Computed values

Compound & Space group & Case & Functional & Result \\
\hline
TlLuF$_6$ & R$\bar{3}$ & (01$\bar{1}$2) slab & DFT-r2SCAN & energy of adsorption of CO using the density functional chosen for this attempt -0.63 eV \\
AgCr$_2$F$_7$ & P$\bar{1}$ & (10$\bar{1}$) slab & DFT-r2SCAN & energy of adsorption of CO using the density functional chosen for this attempt -1.16 eV; bond length of adsorbed CO 1.124 Å \\
LuInF$_6$ & P2$_1$/m & (010) slab & DFT-r2SCAN & energy of adsorption of CO using the density functional chosen for this attempt -0.38 eV \\
LuScCl6 & R-3 & (0001) surface & DFT-r2SCAN & energy of adsorption of CO using the density functional chosen for this attempt -0.05 eV \\
Mg$_2$GaF$_7$ & P4$_2$/mnm & (110) slab & DFT-r2SCAN & energy of adsorption of CO using the density functional chosen for this attempt -0.61 eV; bond length of adsorbed CO 1.119 Å \\